First-principles data

[r²SCAN+U] calcium ferrite (Cmcm): magnetization M = 0.0 μB/atom